Simulation summary

Q: What does HSE06 on r2SCAN geometries give for an O atom (bonded to 4 Zn at 1.92 to 2.07 Å) in amorphous InGaZnO4 (defect-free, quenched sample 3) (remark: such values missed their lab check; a learned potential made the glass)?
A: The ¹⁷O quadrupolar coupling constant C_Q is -2.02 MHz.

Task: estimate the HSE06 on r2SCAN geometries result for an O atom (neighbours Zn at 1.99 Å (which has 4 O), In at 2.13 Å (5 O), In at 2.15 Å (5 O), In at 2.19 Å (5 O); 2.43 Å from the defect) at an O vacancy holding one H (charge +1; as H on metal; the missing O was bonded to 3 In and 1 Zn; nearest metals In at 2.0 Å, In at 2.4 Å, In at 2.5 Å, Zn at 2.9 Å and In at 3.4 Å) in amorphous phase of In-Ga-Zn-O with 5:1:3 cation stoichiometry (remark: such values missed their lab check; a learned potential made the glass; the structure isn't a minimum in HSE06; the sign means little, as η is near 1).
Answer: ¹⁷O quadrupolar coupling constant C_Q -1.47 MHz and ηQ 0.97